Computed values

At the r2SCAN+rVV10 level, monoclinic ordered Cs$_{0.2}$Rb$_{0.8}$Br (space group C2/m, no. 12) shows an average volume per atom of 45.9 Å³ per atom.
At the r²SCAN level, monoclinic Cs$_2$MnRhH$_6$ (space group C2/m, no. 12) shows an average volume per atom of 17.9 Å³ per atom.
At the r2SCAN+rVV10 level, tetragonal MnRuP (space group P4/nmm, no. 129) shows an average volume per atom of 14.4 Å³ per atom.
At the HSE06 level, KBS2O8 (space group C2) shows an average volume per atom of 14.5 Å³ per atom.